First-principles data

3C-silicon carbide, substitutional Cr on the Si site (Cr(Si)), neutral, 2 unpaired electrons by HSE06 (remark: from a small supercell, whose images affect the defect strongly) → d_Cr–C (4 nearest C) 1.94 Å, Cr–C stretching force constant for the 4 nearest C neighbors 10.6 eV/Å²